First-principles data

Within PBEsol, orthorhombic MoNi$_{5}$Pt$_{6}$ (Immm, orthorhombic) is found to have a density of states within about 0.4 eV of the Fermi energy of 1.271 states/eV per atom, a degree of spin polarisation around E$_{F}$ of -20.63 %, a G$_{VRH}$ of 110.2 GPa, a VRH-averaged elastic modulus E of 289.7 GPa, a highest spin magnetic moment among all atomic sites of 0.447 μ_B and an isotropic Poisson ratio (VRH) of 0.315.